According to HSE06, with the vacuum from r2SCAN+rVV10, the (10-10) surface of Li2PbF6 (lithium hexafluoroplumbate(IV)) (space group P-31m) has an E_vac − E_VBM (HSE06) of 10.55 eV and an EA (HSE06) of 5.13 eV.
At the HSE06, with the vacuum from r2SCAN+rVV10 level, the Sr3In2O5Br2 (001) surface (space group I4/mmm) shows an E_vac − E_VBM (HSE06) of 6.69 eV and a HSE06 electron affinity of the most stable surface of 3.47 eV.
At the HSE06, with the vacuum from r2SCAN+rVV10 level, the (001) surface of CuAlTe2 (copper aluminium ditelluride) (space group P-4m2) shows an E_vac − E_VBM (HSE06) of 4.98 eV and a HSE06 electron affinity of the most stable surface of 3.19 eV.
At the HSE06, with the vacuum from r2SCAN+rVV10 level, the NiInAsO6 (11-20) surface (space group P312) shows an E_vac − E_VBM (HSE06) of 9.26 eV and an EA (HSE06) of 6.28 eV.